First-principles data

short-circuited TiN(111)/Al0.67Sc0.33N(0001)/TiN(111) capacitor with a wurtzite film and Ti-terminated electrodes, 8 cation planes thick, ordered alloy with zigzag chains of the rarer cation, rock-salt TiN strained to fit the film, abrupt single-domain model, with Hf in place of all the outermost cations at its top interface, polarized toward the top interface
functional: r2SCAN+rVV10
remark: the same calculation in HSE06 missed its lab check; the electrode is strained by up to 5.6%
electron barrier Φe at the interface with negative bound polarization charge: 0.51 eV
electron barrier height for polarization directed toward the interface: 0.91 eV
hole Schottky barrier height with polarization pointing away from the interface: 2.74 eV
hole barrier height for polarization directed toward the interface: 2.34 eV

shorted FeCAP made of (001)-oriented Pca21 HfO2 and (111)-oriented, titanium-terminated TiN electrodes, 8 cation planes thick, rock-salt TiN strained to fit the film, abrupt single-domain model, polarization counted from cubic fluorite, with 1/2 O added and 1/2 H added for each outermost cation at its top interface, polarized toward the top interface
functional: RPBE on r2SCAN+rVV10 geometries
remark: the same calculation in HSE06 missed its lab check
electron barrier Φe at the interface with negative bound polarization charge: 1.02 eV
electron barrier height for polarization directed toward the interface: 1.09 eV
hole Schottky barrier height with polarization pointing away from the interface: 3.55 eV
hole barrier height for polarization directed toward the interface: 3.48 eV

shorted capacitor of tetragonal (P4mm) PbTiO3 (001) on SrO-ended SrRuO3(001) and under Ir(001), 17 cation layers ending in TiO2, cubic perovskite SrRuO3 and fcc Ir coherently strained to the film, ideal abrupt interfaces, single-domain, P ↓
functional: r2SCAN+rVV10
remark: the same calculation in HSE06 missed its lab check; carriers spilled into the film in r2SCAN+rVV10, so barriers and fields reflect a pinned band edge, not the interface
electron barrier Φe at the interface with negative bound polarization charge: 0.56 eV
electron barrier height for polarization directed toward the interface: -0.37 eV
hole Schottky barrier height with polarization pointing away from the interface: 1.45 eV
hole barrier height for polarization directed toward the interface: 2.38 eV

MFM capacitor of wurtzite-structure Al0.67Sc0.33N (0001) on Pt(111) and under Pd(111), with the electrodes shorted, 8 cation planes thick, ordered alloy with zigzag chains of the rarer cation, fcc Pt and fcc Pd strained to fit the film, abrupt single-domain model, polarized away from the top interface
functional: HSE06 band edges on the r2SCAN+rVV10 line-up
remark: this method missed its lab check
electron barrier Φe at the interface with negative bound polarization charge: 2.39 eV
electron barrier height for polarization directed toward the interface: 2.49 eV
hole Schottky barrier height with polarization pointing away from the interface: 1.82 eV
hole barrier height for polarization directed toward the interface: 1.72 eV

orthorhombic (Pca2_1) ZrO2(111) ferroelectric capacitor with Ru(0001) electrodes at zero bias, 6 cation planes thick, hcp Ru strained to fit the film, abrupt single-domain model, polarization counted from cubic fluorite, with 1 O removed for each outermost cation at its top interface, polarized away from the top interface
functional: RPBE on r2SCAN+rVV10 geometries
remark: the same calculation in HSE06 missed its lab check
electron barrier Φe at the interface with negative bound polarization charge: 1.25 eV
electron barrier height for polarization directed toward the interface: 1.59 eV
hole Schottky barrier height with polarization pointing away from the interface: 2.65 eV
hole barrier height for polarization directed toward the interface: 2.31 eV

a shorted capacitor of polar (Pca21) Hf0.5Zr0.5O2 (111) between Ir(111) electrodes, 6 cation planes thick, ordered alloy, fcc Ir strained to fit the film, abrupt single-domain model, polarization counted from cubic fluorite, with 1/2 O removed for each outermost cation at its top interface, polarized away from the top interface
functional: HSE06 band edges on the r2SCAN+rVV10 line-up
remark: this method missed its lab check
electron barrier Φe at the interface with negative bound polarization charge: 2.41 eV
electron barrier height for polarization directed toward the interface: 2.69 eV
hole Schottky barrier height with polarization pointing away from the interface: 3.31 eV
hole barrier height for polarization directed toward the interface: 3.03 eV

a shorted capacitor of wurtzite Al0.67Sc0.33N (0001) between Pt(111) electrodes, 8 cation planes thick, ordered alloy with zigzag chains of the rarer cation, fcc Pt strained to fit the film, abrupt single-domain model, with W in place of the metal of the electrode's first plane at its top interface, polarized away from the top interface
functional: spin-polarized r2SCAN+rVV10 on geometries relaxed without spin
remark: the same calculation in HSE06 missed its lab check
electron barrier Φe at the interface with negative bound polarization charge: 0.69 eV
electron barrier height for polarization directed toward the interface: 2.28 eV
hole Schottky barrier height with polarization pointing away from the interface: 2.73 eV
hole barrier height for polarization directed toward the interface: 1.13 eV

w-Al0.67Sc0.33N(0001) capacitor (Mo(110) electrodes, shorted, V = 0), 8 cation planes thick, ordered alloy with zigzag chains of the rarer cation, bcc Mo strained to fit the film, single domain, with Y in place of all the outermost cations at its top interface, polarized toward the top interface
functional: LDA on r2SCAN+rVV10 geometries
remark: the same calculation in HSE06 missed its lab check; an interface reacted
electron barrier Φe at the interface with negative bound polarization charge: 0.76 eV
electron barrier height for polarization directed toward the interface: 1.33 eV
hole Schottky barrier height with polarization pointing away from the interface: 2.07 eV
hole barrier height for polarization directed toward the interface: 1.51 eV

shorted capacitor of monoclinic (P21/c) ZrO2 (001) between O-ended IrO2(100) electrodes, 8 cation planes thick, clamped to the polar phase's lattice, twofold axis a along the polar phase's long axis, rutile IrO2 strained to fit the film, single domain
functional: LDA on r2SCAN+rVV10 geometries
remark: the same calculation in HSE06 missed its lab check; an electrode reconstructed
electron injection barrier (average of top and bottom contacts): 1.63 eV
mean Schottky barrier for holes at the two interfaces: 1.96 eV

orthorhombic (Pca2_1) ZrO2(001) ferroelectric capacitor with Mo(110) electrodes at zero bias, 8 cation planes thick, bcc Mo strained to fit the film, abrupt single-domain model, polarization counted from cubic fluorite, with 1/2 O added and 1/2 H added for each outermost cation at its top interface, polarized away from the top interface
functional: PBEsol with a finer k-mesh on r2SCAN+rVV10 geometries
remark: the same calculation in HSE06 missed its lab check
electron barrier Φe at the interface with negative bound polarization charge: 1.03 eV
electron barrier height for polarization directed toward the interface: 1.18 eV
hole Schottky barrier height with polarization pointing away from the interface: 2.80 eV
hole barrier height for polarization directed toward the interface: 2.66 eV

PbTiO3(001) slab in the tetragonal P4mm phase between two O-terminated IrO2(110) contacts held at equal potential, 11 cation planes thick, ending in PbO, rutile IrO2 strained to fit the film, single domain
functional: r2SCAN+rVV10
remark: the same calculation in HSE06 missed its lab check; an electrode reconstructed; an interface reacted
electron barrier Φe at the interface with negative bound polarization charge: 1.35 eV
electron barrier height for polarization directed toward the interface: 0.96 eV
hole Schottky barrier height with polarization pointing away from the interface: 0.68 eV
hole barrier height for polarization directed toward the interface: 1.06 eV

a shorted capacitor of polar (Pca21) Hf0.5Zr0.5O2 (001) between Ti-ended TiN(111) electrodes, 8 cation planes thick, ordered alloy, rock-salt TiN strained to fit the film, abrupt single-domain model, polarization counted from cubic fluorite, with 1/6 O removed for each outermost cation at its top interface, polarized away from the top interface
functional: LDA on r2SCAN+rVV10 geometries
remark: the same calculation in HSE06 missed its lab check; the film became distorted at an interface
electron barrier Φe at the interface with negative bound polarization charge: 0.72 eV
electron barrier height for polarization directed toward the interface: 0.29 eV